Calculated properties

the reaction HCN* → CH* + N* on Rh(111) precovered with 2.0 CN per nm², 1.01 nm² cell by rev-vdW-DF2 (remark: this method missed its lab check on clean surfaces' barriers) => activation barrier from the adsorbed reactant 0.85 eV, reverse activation barrier from the separately adsorbed products 1.54 eV, energy of the transition state less that on the clean surface, both relative to the gas 0.06 eV
the reaction CH2C(CH)CH2* → CH2C(C)CH2* + H* on Ru(10-15) by RPBE//rev-vdW-DF2 => activation barrier from the adsorbed reactant 0.04 eV
(CH₃)₃CNH₂* → CH₃C(CH₂)(CH₃)NH₂* + H* on Mo(110) precovered with 3.6 PF₃/nm², cell cross-section 1.12 nm^2 by RPBE//rev-vdW-DF2 => activation barrier from the adsorbed reactant 0.82 eV, energy of the transition state less that on the clean surface, both relative to the gas 0.04 eV
Ir(CH₂CHCH)(CO)₃* fragmentation step giving Ir(CO)₃* + CH₂CHCH* on an Ir(211) slab by optB88-vdW//rev-vdW-DF2 (remark: the same calculation in rev-vdW-DF2 missed its lab check; the barrier may be far too high, as the path may not begin at the reactant's lowest pose; only an estimate, as no saddle converged) => activation barrier from the adsorbed reactant 0.67 eV
HN(CH₃)₂* dissociation to N(CH₃)₂* + H* over Si-precovered, Si-terminated tetragonal MoSi₂(112) (14.5 adatoms/nm²), cell cross-section 1.24 nm^2 by rev-vdW-DF2 (remark: this method missed its lab check on clean surfaces' barriers; the surface itself rearranges; the layer rearranges into a higher form than its reference, and a lower one may exist; the layer is metastable) => activation barrier from the adsorbed reactant 0.78 eV